Simulation summary

crystal  case  functional  mean bond length from Y to the ligand's carboxyl O [Å]  mean bond length from Y to water [Å]  number of hydrogen bonds donated to the outer waters  number of hydrogen bonds accepted from the outer waters
[Y(C2H3O2)2(H2O)5]+ in water  tricapped trigonal prismatic, singlet, ligand bound by 4 carboxyl O; ligand, in any protonation state: acetate  B3LYP-D4/C-PCM with 12 explicit outer waters  2.486  2.440  10  10